Crystal, Symmetry, System, Method, Result
tetragonal ordered Zr0.5Ti0.5Ru2Sn, P4/mmm, -, DFT-HSE06, theoretical band gap Eg 0.56 eV
cubic AlHf4Se8, F-43m, -, r2SCAN+rVV10, volume per atom 23.5 Å^3/atom
monoclinic ordered In0.5Ga0.5Pb, P2/c, -, DFT-r2SCAN, volume per atom 27.2 Å^3/atom
V2W2O11, P-1, -, DFT-r2SCAN, static relative permittivity 53.4
rhombohedral InBi3, R-3m, -, "r2SCAN, intrinsic part, bands filled at 300 K", collinear spin Hall conductivity from r2SCAN with spins parallel to the spin current 28 ħ/e S/cm; σSH (r2SCAN) 161 ħ/e S/cm
orthorhombic InSn2TeSe2, Imm2, -, DFT-r2SCAN, magnetic moment per atom 0.00 μB per atom
rhombohedral NaZrSe2, R-3m, (10-17) surface, DFT-r2SCAN, surface energy σ 0.42 J m⁻²
cubic Cu2O, Pn-3m, "temperature: 600, bands: hse06, carriers: holes, doping: 21", perturbation theory (r2SCAN), electronic contribution to the dielectric constant as entered in AMSET 8.3